First-principles data

- Sn4AuPt2 (R-3m): r2SCAN+SOC DOS near EF (about ±0.4 eV) 0.323 states/eV per atom
- CuAgLa (C2/m), (110) facet, 7.7 Å thick film: HSEsol vacuum work function 2.41 eV